the aqueous cleavage of the Si-Si bond of SiH3-SiH3 (a cluster model of silicon) by F⁻, 3 further explicit waters, etchant at 1 mol/L, associative path; LC-ωPBE-D3(BJ)/SMD//B3LYP-D4 (remark: this method missed its lab check); overall free-energy barrier ΔG‡ (25 °C, largest climb from the reactants or any earlier minimum): 111.0 kJ mol⁻¹; per-bond log10 TST rate (rate in s⁻¹) for 1 M etchant at T = 25 °C: -6.6
Si-O bond-breaking step in wet etching of SiO2 (modeled by the Si(OSiH3)(OH)F-OSiH3 cluster) by liquid water, 3 further explicit waters, in pure water, an alternative to the lowest path found, associative path; LC-ωPBE-D3(BJ)/SMD//B3LYP-D4 (remark: this method missed its lab check); overall free-energy barrier ΔG‡ (25 °C, largest climb from the reactants or any earlier minimum): 62.9 kJ mol⁻¹
aqueous-phase silicon–nitrogen bond hydrolysis assisted by HF in silicon nitride modeled as the Si(OH)3-NHSiH3 cluster, 3 further explicit waters, etchant at 1 mol/L, associative path; ωB97M-V/SMD//B3LYP-D4 (remark: this method missed its lab check; ωB97M-V's Si-N barriers are far below those from measured etch rates); effective activation Gibbs energy at 25 °C (maximum rise above the lowest preceding minimum, reactants and off-path minima included): 58.8 kJ mol⁻¹; per-bond log10 TST rate (rate in s⁻¹) for 1 M etchant at T = 25 °C: 2.5; common logarithm of the per-bond second-order rate constant k_2 in L mol⁻¹ s⁻¹ (Eyring theory, 25 °C, infinite dilution): 4.1
the aqueous cleavage of the Si-O bond of SiF3-OSi(OH)3 (a cluster model of SiO2) by H2SO4, 3 further explicit waters, etchant at 1 mol/L, its parts already together, associative path; ωB97M-V/C-PCM//B3LYP-D4 (remark: this method missed its lab check); overall free-energy barrier ΔG‡ (25 °C, largest climb from the reactants or any earlier minimum): 62.3 kJ mol⁻¹; log10 of the per-bond transition state theory rate in s⁻¹ at 25 °C with 1 M preformed etchant complex: 1.9
cleavage of the Si–N bond of the silicon nitride cluster model Si(NH2)2(OH)-NHSiH3 by NH3 in aqueous solution, 3 further explicit waters, etchant at 1 mol/L, an alternative to the lowest path found, associative path; ωB97M-V/SMD//B3LYP-D4 (remark: this method missed its lab check; ωB97M-V's Si-N barriers are far below those from measured etch rates); overall free-energy barrier ΔG‡ (25 °C, largest climb from the reactants or any earlier minimum): 96.0 kJ mol⁻¹
the aqueous cleavage of the Si-O bond of Si(OH)2-O in the ring Si(OH)2O(SiH2O)2 (a cluster model of strained SiO2) by HF2⁻, 3 further explicit waters, etchant at 1 mol/L, associative path; r2SCAN-D4/SMD//B3LYP-D4 (remark: this method missed its lab check); overall free-energy barrier ΔG‡ (25 °C, largest climb from the reactants or any earlier minimum): 35.0 kJ mol⁻¹; per-bond log10 TST rate (rate in s⁻¹) for 1 M etchant at T = 25 °C: 6.7
Si-Si bond breaking by HF in the presence of H3O⁺ in water for silicon modeled as a Si(SiH3)F2-SiH3 cluster, 3 further explicit waters, etchant at 1 mol/L, its parts already together, an alternative to the lowest path found, direct path with no adduct; ωB97M-V/SMD//B3LYP-D4 (remark: this method missed its lab check); overall free-energy barrier ΔG‡ (25 °C, largest climb from the reactants or any earlier minimum): 115.0 kJ mol⁻¹
wet-etch step in which aqueous F⁻ breaks the Si-O bond of the SiO2 cluster model Si(OH)3-OSiH3, 2 further explicit waters, etchant at 1 mol/L, associative path; PBE0-D3(BJ)/SMD//B3LYP-D4 (remark: this method missed its lab check); overall free-energy barrier ΔG‡ (25 °C, largest climb from the reactants or any earlier minimum): 51.3 kJ mol⁻¹; per-bond log10 TST rate (rate in s⁻¹) for 1 M etchant at T = 25 °C: 3.8
aqueous cleavage of the Si-O bond of SiF2-O in the ring SiF2O(SiH2O)3 (a cluster model of SiO2) by F⁻, 3 further explicit waters, etchant at 1 mol/L, an alternative to the lowest path found, associative path; PBE0-D3(BJ)/SMD//B3LYP-D4 (remark: this method missed its lab check); overall free-energy barrier ΔG‡ (25 °C, largest climb from the reactants or any earlier minimum): 49.2 kJ mol⁻¹
breaking of the Ge-O bond in a cluster model of GeO2, Ge(OH)2F-OGe(OH)3, on reaction with HF in the aqueous phase, 3 further explicit waters, etchant at 1 mol/L, associative path; PBE0-D3(BJ)/SMD//B3LYP-D4 (remark: this method missed its lab check); overall free-energy barrier ΔG‡ (25 °C, largest climb from the reactants or any earlier minimum): 25.0 kJ mol⁻¹; per-bond log10 TST rate (rate in s⁻¹) for 1 M etchant at T = 25 °C: 8.4
aqueous-phase scission of the Si-O linkage by HF2⁻ in the Si(CH3)2(OH)-OH cluster representing an organosilicate low-κ dielectric, 3 further explicit waters, etchant at 1 mol/L, an alternative to the lowest path found, associative path; ωB97M-V/SMD//B3LYP-D4 (remark: this method missed its lab check); overall free-energy barrier ΔG‡ (25 °C, largest climb from the reactants or any earlier minimum): 63.8 kJ mol⁻¹
aqueous cleavage of the Si-O bond of Si(OH)2-O in the ring Si(OH)2O(Si(OH)2O)3 (a cluster model of SiO2) by OH⁻, 3 further explicit waters, etchant at 1 mol/L, associative path; PBE0-D3(BJ)/SMD//B3LYP-D4 (remark: this method missed its lab check); overall free-energy barrier ΔG‡ (25 °C, largest climb from the reactants or any earlier minimum): 60.1 kJ mol⁻¹; per-bond log10 TST rate (rate in s⁻¹) for 1 M etchant at T = 25 °C: 2.3